First-principles data

ZnBe2S3 in P31 | HSE06 | calculated direct gap E<sub>g</sub>^dir 4.91 eV
AlSe<sub>4</sub>SiY<sub>2</sub> in P-3m1, No. 164 | HSE06 | calculated E<sub>g</sub> 0.89 eV
CSi in Pbca, No. 61 | r2SCAN | density ρ 3.09 g/cm3 | formation energy with respect to competing phases 91 meV per atom | E<sub>coh</sub> per atom 6.35 eV per atom; vs measured: CSi (alpha, P63mc): density 3.15 g/cm³ (single crystal); CSi (β (cubic), F-43m): cohesive energy 6.34 eV per atom
GaNTi<sub>2</sub> MAX phase | r2SCAN | net spin moment 0.00 μ_B/atom